hydroxylated monoclinic HfO2(-111), with 2.3 terminal OH and 2.3 bridging OH per nm², surface Hf atom (bonded to 6 O, and to O of the adsorbate; 1.6 Å below the adsorbate-free surface's top heavy atom) beside the adsorbed product of the step O-H* + Hf(MeCp)2Me(OMe) → O-Hf(MeCp)Me(OMe)* + MeCpH, coverage 0.76 per nm²
functional: r²SCAN on r²SCAN+rVV10 geometries
remark: the product may have lower forms
Bader charge on Hf in the ground state: 2.68 e
QTAIM charge of Hf in the presence of the core hole, including the hole's charge: 2.83 e